Simulation summary

crystal  space group  functional  θD^el [K]  measured
GaIrRhTi  I-4m2, No. 119  GGA-PBEsol  406.1  -
HgMg2S5Zn2  R3m, No. 160  GGA-PBEsol  270.2  -
O2RbSc  P4/nmm, No. 129  GGA-PBEsol  346.8  -
hexagonal B2Mg  -  GGA-PBEsol  1037  Debye temperature = 965 K (polycrystal, calorimetric)
AuBiTe2  R-3m, No. 166  rev-vdW-DF2  149.6  -
ordered Ge0.5Si0.5O2  Cmmm, No. 65  GGA-PBEsol  902.4  -
Cd5OTe4  I-4m2  GGA-PBEsol  149.4  -
Ba3MgSe4  Pm-3m, No. 221  PET-OMAD-S (machine-learned potential)  223.7  -